When cation-ordered wurtzite Zn3WN4 is calculated with r2SCAN, the magnetic moment is 0.0 μB per atom.

We ran HSEsol on tetragonal BaCd2Sb2 (I4/mmm) and found that its magnetic moment is 0.0 μB per atom.

When monoclinic Y2NCl3 (C2/c) is calculated with r2SCAN, the magnetic moment is 0.0 μB per atom.

When monoclinic TlGaS2 (C2/c) is calculated with HSEsol, the magnetic moment is 0.0 μB per atom.

We ran PBE on orthorhombic Cs12Au2S5 (Imm2) and found that its magnetic moment is 0.0 μB per atom.

We ran HSE06 on matlockite-type BaIF (P4/nmm) and found that its magnetic moment is 0.0 μB per atom.

When SrAuGe3 (I4mm) is calculated with PBE, the magnetic moment is 0.0 μB per atom.

When monoclinic IrSBr5 (Cc) is calculated with r2SCAN+rVV10, the magnetic moment is 0.0 μB per atom.

When tetragonal NbBe12 (I4/mmm) is calculated with PBE, the magnetic moment is 0.0 μB per atom.

When Mn2NiAs3 (R-3c) is calculated with r2SCAN, the magnetic moment is 1.2 μB per atom.

We ran PBE+D3 on HgGaCl4 (P-1) and found that its magnetic moment is 0.0 μB per atom.

We ran r2SCAN on lithium niobate-type FeTiO3 (remark: the magnetic order is undecided) and found that its magnetic moment is 0.0 μB per atom.